DFT results

According to Boltzmann equation in r2SCAN, BaNb₂O₃(AsO₄)₂ [R3̄c] (temperature: 100) has a directionally averaged lattice thermal conductivity κL at 100 K from the r2SCAN phonon BTE of 2.41 W m-1 K-1, a lowest principal lattice thermal conductivity at 100 K from the phonon Boltzmann equation with r2SCAN force constants of 2.01 W m-1 K-1, a ratio of κL in the most conductive direction to that in the least conductive at 100 K (Boltzmann transport, r²SCAN) of 1.30, an average phonon linewidth-to-frequency ratio at 100 K from the Boltzmann transport equation with r2SCAN of 1.68 % and a proportion of κL due to wave-like phonon tunnelling at 100 K (Boltzmann equation, r2SCAN) of 9.34 %.